1. SrGaAl₃ in I4mm: r2SCAN permittivity at 633 nm (ε1) 10, permittivity at 633 nm (ε2) 31